Simulation summary

| compound | symmetry | system | functional | remark | result |
|---|---|---|---|---|---|
| the aqueous cleavage of the Si-N bond of Si(OSiH3)(NH2)2-NHSiH3 (a cluster model of silicon oxynitride) by HF2⁻ | - | 3 further explicit waters, etchant at 1 mol/L, associative path | r²SCAN-D4/SMD//B3LYP-D4 | this method missed its lab check; probably overstates the barrier, as another protonated group would leave first; ωB97M-V's Si-N barriers are far below those from measured etch rates | Gibbs free energy barrier at 25 °C (largest rise from the reactants or any preceding minimum) 79.2 kJ/mol; log10 of the Eyring rate constant per bond (s⁻¹) at 25 °C and 1 M etchant -1.1 |
| pristine anatase TiO2(101) | - | surface Ti atom (bonded to 4 O, and to F of the adsorbate; 0.8 Å below the adsorbate-free surface's top heavy atom) beside reacted MoF6 (split into F5Mo (on O and Ti) and F (on Ti)), θ = 0.86 nm⁻² | r²SCAN on r²SCAN+rVV10 geometries | other products may be lower | atoms-in-molecules (AIM) charge on Ti in the ground state 2.33 e |
| NH2/H-terminated AlN(10-10) (one NH2 on each surface Al, one H on each surface N) | - | band of the bend of NH bonded to three Al (the higher in wavenumber of 2 such; 2 modes per cell) at the reacting site before the step N-H* + HfCl4 → N-HfCl3* + HCl, in-plane cell area of 0.9 nm² | GGA-PBEsol | not checked against measurements; rough, from few k-points | infrared intensity per cell, sum of the two in-plane polarizations 260 km/mol |
| [1-10](3 3 10) symmetric tilt grain boundary in C11b-type MoSi2 | - | - | GGA-PBEsol | not checked against measurements | work of separation into two free surfaces 3.68 J m⁻² |
| wurtzite GaN | P63mc | interstitial W, net spin 1 μB at charge +3 and 2 μB at charge +2, in a metastable form at charge +3 | HISS + one-dimensional multiphonon theory with HSE06 coupling | the carrier changes its orbital on the way; from an extrapolated curve; the repulsion is overstated; depends on where the coupling is taken; such values missed their lab check badly, and real capture can be far faster | hole-capture cross section of the +2 charge state at 300 K, direct multiphonon process 5.1e-23 cm² |
| *N(CH3)2 → *CH3NCH2 + *H on the Ni/Si-terminated NiSi(111) facet | - | - | harmonic transition-state theory on RPBE//rev-vdW-DF2 | - | log10 kf(200 °C) in s⁻¹ 2.4; log10 kf(300 °C) in s⁻¹ 4.1; log10 kf(400 °C) in s⁻¹ 5.4; log10 of the reverse rate coefficient in s⁻¹ per surface site at 300 °C, for unit coverages of the reacting species 2.1 |
| gaseous Si2Cl6 | - | name: hexachlorodisilane (HCDS) | ωB97M-V without VV10//ωB97X-D3(BJ) | - | molecular dipole moment 0.00 D |
| 4H-SiC | P63mc | Ag on Si's site, on the 2b site with 4 C neighbours at a mean 1.89 Å | r²SCAN | - | silver Bader net charge at a total defect charge of 0 0.44 e; silver Bader net charge at a total defect charge of -1 0.40 e; silver Bader net charge at a total defect charge of -2 0.33 e; silver Bader net charge at a total defect charge of -3 0.24 e |
| amorphous SiO2 with 4.1 OH per nm² | - | reaction WF6 → WF5* + F* at a full inhibitor layer of (dimethylamino)trimethylsilane (bound by SiMe3(NMe2) + H* → SiC3H9* + C2H7N; 2.8 per nm²), 1.45 nm² cell | ωB97M-V//r²SCAN+rVV10 | not checked against measurements; from a constrained structure, not a true saddle; includes a rearrangement of the surface; one patch of a glass that a learned potential made; the slab has a lower form | energy of the transition state with respect to the separated reactants 0.52 eV; ΔE‡ (from the adsorbed state) 0.86 eV; ETS(inhibited) − ETS(uninhibited), each at its best site 0.20 eV |
| gas-phase oxidative addition MoCp(CO)(NO) + SiH2Cl2 → MoH(SiHCl2)Cp(CO)(NO) | - | - | ωB97X-D3(BJ) (ωB97X-V for some structures) | the bond is only partly broken in the product | ΔS_rxn at 298 K and 1 bar -186.0 J/(mol K); zero-point energy correction to the reaction enthalpy 5.8 kJ/mol |
| non-crystalline In–Ga–Zn oxide with [In]:[Ga]:[Zn] = 2:2:1 | - | O atom (bonded to 2 Ga and 1 Zn; 3.72 Å from the defect) at interstitial H (charge +1; as a hydroxyl; nearest metals Zn at 2.5 Å, Zn at 2.6 Å, Ga at 2.7 Å, In at 2.7 Å and In at 2.9 Å) | r²SCAN | not checked against measurements; a learned potential made the glass; without the cell's charged background, about 0.2 eV higher per unit of positive charge; with the core hole its sign may differ | initial-state ΔBE(O 1s) vs. the O mean in the defect-free film -0.21 eV; ΔEB(O 1s, initial state) with respect to the same site in the defect-free cell 0.23 eV |
| the aqueous conversion of [Pb(CH2N5)(H2O)4]⁺ (roughly square pyramidal, singlet, ligand bound by 1 ring N) to [Pb(CH2N5)(H2O)3]⁺ (seesaw, singlet, ligand bound by 1 ring N) | - | balanced by liquid water; ligand, in any protonation state: 5-aminotetrazolate | PBE0-D3(BJ)/SMD//B3LYP-D4 with no outer waters | not checked against measurements | standard Gibbs energy change at 25 °C 2.0 kJ/mol |
| amorphous form of InGaZnO4 | - | O atom (bonded to 1 In, 2 Ga and 1 Zn at 1.88 to 2.19 Å), quenched structure 6, no defects | r²SCAN | such values missed their lab check; a learned potential made the glass | oxygen-17 quadrupolar coupling C_Q -2.27 MHz; asymmetry ηQ of the quadrupole coupling tensor 0.75 |
| ordered Hf0.5Zr0.5O2 | Pc | hafnium vacancy defect, defect with net charge -2 in the polar orthorhombic polymorph, (001) planes occupied alternately by hafnium and zirconium | r²SCAN | such values missed their lab check | initial-state contribution to the O 1s XPS binding-energy shift from the pristine crystal, averaged over 2 atoms 3.6 Å from the defect centre -0.36 eV |
| hexagonal ZnO (P63mc) with Ti substituting for 2.78% of the Zn atoms (1.2×10²¹ cm⁻³) | - | periodic charge-neutral doping, pristine r2SCAN lattice constants | r²SCAN | not checked against measurements | SOC correction to EF − EC in a rigid-band model of the pristine host at equal electron density 0.000 eV |
| gas-phase reaction Y(iBu)3 → YH(iBu)2 + Me2C=CH2 | - | - | CCSD(T)//PBE0-D3(BJ) | not checked against measurements | ΔH_298K for the reaction 100.1 kJ/mol |
| reaction Mo(C6H6)* + O* → Mo* + cyclo[CH(O)CHCHCHCHCH]* on Mo(110) | - | - | optB88-vdW//rev-vdW-DF2 | the same calculation in rev-vdW-DF2 missed its lab check; only an estimate, as no saddle converged | ΔE‡ from the separately adsorbed reactants 1.93 eV |
| HCl on the (0001) surface of ruthenium precovered with 6.9 chlorine atoms per nm² | - | in-plane cell area 1.02 nm² | optB88-vdW//rev-vdW-DF2 | the same calculation in rev-vdW-DF2 missed its lab check on clean surfaces; an adsorbed state may be short-lived; it binds differently on the clean surface | change in adsorption energy relative to the clean surface (positive = weaker binding) 0.15 eV |
| GeSi3 | P-4m2 | Sc on Ge's site, an ordered alloy | r²SCAN | may be far off, from a poor partition | scandium Bader net charge at a total defect charge of +1 1.51 e; scandium Bader net charge at a total defect charge of 0 1.51 e; scandium Bader net charge at a total defect charge of -1 1.52 e |
| Si2H6 adspecies on the Si termination of tetragonal WSi2(112) | - | - | rev-vdW-DF2 | this method missed its lab check on binding energies | adsorption free energy in the harmonic approximation at 200 °C and 10 Pa 0.70 eV; adsorption free energy in the harmonic approximation at 300 °C and 10 Pa 0.91 eV; adsorption free energy in the harmonic approximation at 400 °C and 10 Pa 1.12 eV |
| amorphous Al2O3 film surface with an areal OH density of 7.2/nm² | - | reaction O-[C3H9Si]* + WCl5 → O-WCl4* + [C3H9Si]Cl at a full inhibitor layer of (dimethylamino)trimethylsilane (bound by SiMe3(NMe2) + H* → SiC3H9* + C2H7N; 2.7 per nm²), less one molecule per cell,, A = 1.11 nm² per cell | r²SCAN+rVV10 | not checked against measurements; one patch of a glass that a learned potential made; the slab has a lower form | energy of the transition state with respect to the separated reactants 0.01 eV; ΔE‡ (from the adsorbed state) 1.61 eV; reaction energy with the products still adsorbed, referenced to the separated reactants -1.65 eV; reaction energy to the fully separated products, referenced to the separated reactants -1.22 eV |
| B2 AlIr | - | (001) surface orientation, [100] transport direction, no grain boundaries, purely diffuse surface scattering | r²SCAN + a Boltzmann size-effect model | not checked against measurements; its bulk resistivity comes from a calculation that missed its lab check | electrical resistivity at T = 295 K for a square cross-section interconnect line with 5 nm width 63.2 uOhm cm; electrical resistivity at T = 295 K for a square cross-section interconnect line with 10 nm width 34.4 uOhm cm; electrical resistivity at T = 295 K for a square cross-section interconnect line with 20 nm width 19.5 uOhm cm |
| non-crystalline In–Ga–Zn oxide with [In]:[Ga]:[Zn] = 3:1:2 | - | O atom (bonded to 3 In and 1 Ga at 2.16 to 2.24 Å), quenched structure 4, no defects | HSE06 on r²SCAN geometries | such values missed their lab check; a learned potential made the glass | oxygen-17 quadrupolar coupling C_Q 4.12 MHz |
| Si(001)-2x1:Cl | - | reaction SiH4(g) + Cl* → H* + SiH3Cl(g) (exchange with a surface group; the two bonds swap partners) at a surface Ge atom next to Si, A = 2.36 nm² per surface cell | HSE06-D3(BJ)//r²SCAN+rVV10 | not checked against measurements; other bonds change too | reaction energy with both reactants and products at infinite separation -0.20 eV; energy of the adsorbed products relative to the separated reactants, before desorption -0.20 eV |